compound; symmetry; case; functional; result
Ba4In4As3P; Pm; -; r2SCAN; volume 31.8 Å³ per atom
BaCaTe2; R-3m; -; TM; electron effective mass 0.37 electron masses
Hf5N4; R-3m; O substituting for N (site 2 of 2), 1 in 16; r2SCAN+rVV10; density of states within about 0.4 eV of the Fermi level 0.396 states/eV per atom
chalcopyrite copper gallium telluride; -; substitutional Zn impurity at the Cu site (ZnCu), doped at 1 in 8, biaxially strained by +2% in the (001) plane; SevenNet-l3i5 (machine-learned potential); substitution energy -0.47 eV